GGA-PBEsol predicts that Li2AuGe in F-43m (on the lattice of Li2AuSn) has a theoretical band gap of 0.0 eV.